First-principles data

| crystal | space group | functional | unscreened free-carrier plasma energy ħω_p [eV] | smallest eigenvalue of the unscreened plasma frequency tensor [eV] | localised surface plasmon Q factor (−ε<sub>1</sub>/ε<sub>2</sub>) for 633 nm light | α<sub>s</sub> (opaque sample) [%] | T<sub>lum</sub> (film thickness 10 nm) [%] | width of the hyperbolic region [eV] |
|---|---|---|---|---|---|---|---|---|
| rhombohedral PtAg<sub>4</sub> | #166 | r2SCAN meta-GGA | 7.54 | 6.24 | 1.9 | 21 | 43 | 0.00 |